Compound & Case & Theory & Remark & Result \\
\hline
amorphous gallium-zinc oxide (1:1 Ga:Zn) & O atom (of a hydroxyl; neighbours Zn at 2.01 Å (which has 3 O), Ga at 2.03 Å (4 O), Zn at 2.07 Å (4 O); H at 1.015 Å; 1.01 Å from the defect) at interstitial H (charge -1; as a hydroxyl; nearest metals Zn at 2.4 Å, Zn at 2.5 Å, Ga at 2.6 Å, Zn at 2.7 Å and Ga at 2.9 Å) & LAK on r²SCAN geometries & such values missed their lab check; a learned potential made the glass; metals trap two of the electrons & ¹⁷O quadrupole coupling C_Q (eQV_zz/h) -3.99 MHz; EFG asymmetry parameter η 0.28 \\
amorphous indium-zinc oxide (2:1 In:Zn) & O atom (bonded to 4 In at 2.12 to 2.26 Å), quenched, defect-free, sample ID 7 & r2SCAN & such values missed their lab check; a learned potential made the glass & ¹⁷O quadrupole coupling C_Q (eQV_zz/h) -0.74 MHz; EFG asymmetry parameter η 0.71 \\
amorphous indium-gallium oxide (1:5 In:Ga) & O atom (bonded to 4 Ga; 3.82 Å from the defect) at interstitial H (charge +1; as a hydroxyl; nearest metals Ga at 2.3 Å, Ga at 2.5 Å, In at 2.5 Å, Ga at 2.6 Å and Ga at 3.0 Å) & r2SCAN & such values missed their lab check; a learned potential made the glass & ¹⁷O quadrupole coupling C_Q (eQV_zz/h) -2.83 MHz; EFG asymmetry parameter η 0.18 \\
amorphous Ga-Zn oxide (Ga:Zn = 1:2) & O atom (bonded to 3 Zn; 3.26 Å from the defect) at interstitial H (charge +1; as a hydroxyl; nearest metals Zn at 2.3 Å, Zn at 2.4 Å, Ga at 2.6 Å, Zn at 2.7 Å and Zn at 3.1 Å) & r2SCAN & such values missed their lab check; a learned potential made the glass; includes a lasting rearrangement of the glass & ¹⁷O quadrupole coupling C_Q (eQV_zz/h) 4.90 MHz; EFG asymmetry parameter η 0.74 \\
amorphous In-Ga-Zn oxide (In:Ga:Zn = 1:3:2) & O atom (bonded to 1 In, 1 Ga and 2 Zn; 3.75 Å from the defect) at interstitial H (charge +1; as a hydroxyl; nearest metals Ga at 2.3 Å, Ga at 2.4 Å, Zn at 2.5 Å, Zn at 2.9 Å and Ga at 3.1 Å) & HSE06 on r²SCAN geometries & such values missed their lab check; a learned potential made the glass; includes a lasting rearrangement of the glass & ¹⁷O quadrupole coupling C_Q (eQV_zz/h) 2.63 MHz \\
amorphous indium-gallium oxide (1:2 In:Ga) & O atom (bonded to 1 In and 2 Ga; 2.86 Å from the defect) at an O vacancy holding one H (charge +1; as H on metal; the missing O was bonded to 1 In and 2 Ga; nearest metals Ga at 1.9 Å, In at 2.2 Å, Ga at 2.3 Å, Ga at 3.1 Å and Ga at 3.7 Å) & HSE06 on r²SCAN geometries & such values missed their lab check; a learned potential made the glass & ¹⁷O quadrupole coupling C_Q (eQV_zz/h) 5.04 MHz \\
amorphous gallium-zinc oxide (1:5 Ga:Zn) & O atom (bonded to 4 Zn; 2.79 Å from the defect) at interstitial H (charge -1; as H on metal; nearest metals Zn at 1.7 Å, Zn at 1.7 Å, Zn at 2.2 Å, Zn at 2.8 Å and Zn at 3.4 Å) & LAK on r²SCAN geometries & such values missed their lab check; a learned potential made the glass; usually not the lowest form at this charge & ¹⁷O quadrupole coupling C_Q (eQV_zz/h) -1.80 MHz \\
amorphous In-Ga-Zn-O (In:Ga:Zn = 2:1:1) & O atom (bonded to 1 In, 1 Ga and 1 Zn; 3.45 Å from the defect) at interstitial H (charge -1; as a hydroxyl; nearest metals Zn at 2.6 Å, In at 2.7 Å, In at 3.0 Å, In at 3.1 Å and In at 3.1 Å) & HSE06 on r²SCAN geometries & such values missed their lab check; a learned potential made the glass; metals trap two of the electrons, and in HSE06 such forms are almost never as stable as charge +1; includes a lasting rearrangement of the glass & ¹⁷O quadrupole coupling C_Q (eQV_zz/h) 5.65 MHz \\
amorphous indium-zinc oxide (1:3 In:Zn) & O atom (bonded to 1 In and 2 Zn; 2.71 Å from the defect) at an O vacancy (charge +2; the missing O was bonded to 2 In and 2 Zn; nearest metals In at 2.4 Å, In at 2.5 Å, Zn at 2.5 Å, Zn at 2.9 Å and Zn at 2.9 Å) & r2SCAN & such values missed their lab check; a learned potential made the glass & ¹⁷O quadrupole coupling C_Q (eQV_zz/h) 5.08 MHz; EFG asymmetry parameter η 0.37 \\
amorphous In-Ga-Zn-O (In:Ga:Zn = 1:2:1) & O atom (bonded to 1 In and 2 Ga; 3.67 Å from the defect) at interstitial H (charge +1; as a hydroxyl; nearest metals In at 2.6 Å, Zn at 2.7 Å, In at 2.8 Å, Zn at 2.9 Å and In at 3.0 Å) & HSE06 on r²SCAN geometries & such values missed their lab check; a learned potential made the glass & ¹⁷O quadrupole coupling C_Q (eQV_zz/h) 4.94 MHz \\
amorphous indium-gallium oxide (1:1 In:Ga) & O atom (bonded to 4 Ga; to 3 Ga without the defect; 2.28 Å from the defect) at an O vacancy holding two H (charge +2; as one H on metal and a hydroxyl; the missing O was bonded to 3 Ga; nearest metals Ga at 1.9 Å, Ga at 2.0 Å, Ga at 2.4 Å, In at 3.3 Å and Ga at 3.3 Å) & LAK on r²SCAN geometries & such values missed their lab check; a learned potential made the glass & ¹⁷O quadrupole coupling C_Q (eQV_zz/h) 2.62 MHz \\
amorphous In-Ga-Zn-O (In:Ga:Zn = 2:1:3) & O atom (bonded to 1 In, 2 Ga and 1 Zn at 1.87 to 2.57 Å), quenched, defect-free, sample ID 6 & HSE06 on r²SCAN geometries & such values missed their lab check; a learned potential made the glass & ¹⁷O quadrupole coupling C_Q (eQV_zz/h) 3.40 MHz \\